[r²SCAN+D4, averaged at 300 K] lithium phosphinate (LiH2PO2) (C2/m): average effective mass of holes = 4.79 m_0